Computed values

Ti2NbVO8 in C222
functional: MS2
remark: doubtful: it includes the strain energy of another functional's geometry
energy relative to the composition-weighted average of TiVO4 and TiNbO4 in their I-4m2 forms: -93.65 meV per atom